formula; space group; method; remark; mixing enthalpy with respect to F4̄3m MgZnIn and F4̄3m MgCdIn [meV atom⁻¹]
Mg2ZnCdIn2; P-4m2; r²SCAN; doubtful: the cell and its end members may not have kept one structure; -1.978